Within r2SCAN+D3(BJ), the Pd_{Ag} defect (next to 5 Ag and 7 Pt) in Ag5Pt7 (space group P2/m) (substituted fraction x = 1/10) is found to have a substitutional energy of -0.19 eV.
Within HSE06, B substituting for C in VMoC (space group Pca21) (1 in 8) (remark: doubtful: it includes the strain energy of another functional's geometry) is found to have a substitutional energy of 0.39 eV.